DFT results

CdHgZn2Se3Te [P1] | DFT (PBEsol) | bulk modulus: 54 GPa
BaLaCu2Bi2 [P-3m1] | optPBE-vdW | volume: 29.1 Å³/atom
Ca2ZnY [P4mm] | DFT (PBEsol) | lowest optical phonon at the zone centre (negative if imaginary): 90.57 cm⁻¹ | resistivity from phonons at 300 K (in the basal plane): 93.83 μΩ cm | resistivity from phonons at 300 K (along c): 89.25 μΩ cm | electron-phonon coupling constant λ: 0.472 | electrons' mean free path at 300 K: 3.000 nm
orthorhombic Mo2NbSi6 [C222, #21], +2% biaxial strain in the (001) plane, other dimensions held | DFT (r2SCAN) | lowest optical phonon at the zone centre (negative if imaginary): 178.8 cm⁻¹
tetragonal Pd2PtHf [P4/mmm, #123] | hybrid DFT (HSE06) | formation energy: -1.12 eV/atom
orthorhombic CoFeB2 [Imm2, #44] | DFT (r2SCAN) | bulk modulus: 272 GPa
orthorhombic CGe7 [Pmm2, #25] | rSCAN (remark: doubtful: it includes the strain energy of another functional's geometry) | formation energy: 0.27 eV/atom
hexagonal AlNbTi [P63/mmc, #194] | hybrid DFT (HSE06) | computed band gap: 0.00 eV
hexagonal SnTiScN [P-6m2, #187] | DFT (PBEsol) | lowest optical phonon at the zone centre (negative if imaginary): 67.22 cm⁻¹ | resistivity from phonons at 300 K (in the basal plane): 16.72 μΩ cm | resistivity from phonons at 300 K (along c): 157.7 μΩ cm | electron-phonon coupling constant λ: 0.400 | electrons' mean free path at 300 K: 6.191 nm
MgCu2SiSe4 [Pmn21], -2.4% uniaxial strain along [010] | MACE-MPA-0 (machine-learned potential) | energy relative to the unstrained cell: 2.187 meV/atom | uniaxial stress, positive in tension: -1.272 GPa
hexagonal Sr3Na3AsSb2 [P-62m, #189], at 1.5 GPa | DSH | computed band gap: 2.03 eV
tetragonal SnAgCuBeTe4 [I-4, #82] | PBEsol+D3(BJ) (remark: doubtful: it includes the strain energy of another functional's geometry) | energy of mixing from BeCu2SnTe4 and BeAg2SnTe4 in the I-42m structure: -6.394 meV/atom
CaBiS2Br [C2/m], +1% biaxial strain in the (010) plane | WC | computed band gap: 1.96 eV
InAl3N3P [Amm2] | HISS | density of states within about 0.2 eV of the Fermi level: 0.014 states/eV per atom
rhombohedral Cd2Pb3S3Te2 [R3m, #160] | hybrid DFT (HSE06) | volume: 26.9 Å³/atom
monoclinic PtRuTiHfSb2 [Cc, #9], +1.6% uniaxial strain along [010] | DFT (r2SCAN) | energy relative to the unstrained cell: 2.817 meV/atom | uniaxial stress, positive in tension: 2.810 GPa